Calculated properties

LAK on r2SCAN geometries predicts that an O atom (bonded to 2 In, 1 Ga and 1 Zn at 1.83 to 2.36 Å) in amorphous InGaZnO4 of low density (5.24 g/cm³) (defect-free, quenched sample 3) (remark: such values missed their lab check; a learned potential made the glass) has an oxygen-17 quadrupolar coupling C_Q of -2.20 MHz.
LAK on r2SCAN geometries gives an O atom (bonded to 3 Ga; 3.53 Å from the defect) at an O vacancy holding one H (charge -1; as H on metal; the missing O was bonded to 1 In and 2 Ga; nearest metals Ga at 1.4 Å, In at 1.9 Å, Ga at 2.1 Å, In at 3.4 Å and Ga at 3.5 Å) in amorphous In-Ga-Zn oxide (In:Ga:Zn = 1:4:1) (remark: such values missed their lab check; a learned potential made the glass; metals trap two of the electrons, and in HSE06 such forms are almost never as stable as charge +1) an oxygen-17 quadrupolar coupling C_Q of 4.82 MHz.
r2SCAN with semicore states gives an O atom (bonded to 1 In, 1 Ga and 2 Zn at 1.85 to 2.15 Å) in amorphous multicomponent oxide with In, Ga and Zn cations in a mole ratio of 2:1:2 (quenched sample no. 4, free of defects) (remark: such values missed their lab check; a learned potential made the glass) an oxygen-17 quadrupolar coupling C_Q of -2.95 MHz.
r²SCAN gives an O atom (bonded to 3 In and 1 Zn; 2.59 Å from the defect) at an O vacancy holding one H (charge +1; as H on metal; the missing O was bonded to 4 In and 1 Zn; nearest metals Zn at 1.9 Å, In at 2.4 Å, In at 2.6 Å, In at 2.8 Å and In at 2.8 Å) in non-crystalline In-Zn oxide of metal composition In:Zn = 5:1 (remark: such values missed their lab check; a learned potential made the glass) an oxygen-17 quadrupolar coupling C_Q of 3.64 MHz and a η$_{Q}$ of 0.60.